First-principles data

Task: estimate the r2SCAN+rVV10 result for Ag1 Au1 S2 (space group #12) (at 600 kelvin).
Answer: heat-carrier mean free path (median) 3.9 nm, median group velocity of heat-carrying phonons 1.7 km/s and median lifetime of heat-carrying phonons 2.0 ps

Q: What does r2SCAN+U give for O3 Ti1 V1 (space group #161) (at 300 kelvin)?
A: The heat-carrier mean free path (median) is 36 nm, the median group velocity of heat-carrying phonons is 4.0 km/s and the median lifetime of heat-carrying phonons is 7.6 ps.

Task: estimate the r²SCAN result for Ca2MgPtO6 (space group P21/c) (at 300 K).
Answer: heat-carrier mean free path (median) 35 nm, median group velocity of heat-carrying phonons 3.2 km/s and median lifetime of heat-carrying phonons 9.7 ps

Q: What does r²SCAN give for MnSc2S4 (space group Fd-3m) (at 600 K)?
A: The heat-carrier mean free path (median) is 53 nm, the median group velocity of heat-carrying phonons is 3.0 km/s and the median lifetime of heat-carrying phonons is 13 ps.